Simulation summary

wurtzite AlN co-doped with Mg (25% of cation sites) and Ta (12.5% of cation sites), zero external stress, random alloy modelled by one Al30Mg12Ta6N48 SQS, no domain walls by r²SCAN+rVV10 (remark: not checked against measurements) → 33 component of the piezoelectric stress tensor e 2.05 C m⁻², 31 component of the piezoelectric stress tensor e -0.56 C m⁻², 15 component of the piezoelectric stress tensor e -0.27 C m⁻², e31,eff of a substrate-clamped thin film -1.55 C m⁻²